First-principles data

When the gas-phase dissociative electron attachment e⁻ + AlCl(NEtMe) → Al(NEtMe) + Cl⁻ is calculated with ωB97M-V//ωB97X-D3(BJ) (remark: not checked against measurements), the thermodynamic threshold (T = 0 K) is -0.40 eV.
We ran CCSD(T)//ωB97X-D3(BJ) on the CF3 + Cl⁺ + 2e⁻ channel in the electron ionization of gas-phase CF3Cl and found that its thermodynamic threshold (T = 0 K) is 16.58 eV.
When the gas-phase EI fragmentation CHBrI + e⁻ → [CHBr]⁺ + I + 2e⁻ is calculated with ωB97M-V//ωB97X-D3(BJ) (remark: not checked against measurements), the thermodynamic threshold (T = 0 K) is 11.29 eV.
When the gas-phase EI fragmentation BH2(PH3) + e⁻ → [BH(PH3)]⁺ + H + 2e⁻ is calculated with ωB97M-V//ωB97X-D3(BJ) (remark: not checked against measurements), the thermodynamic threshold (T = 0 K) is 11.22 eV.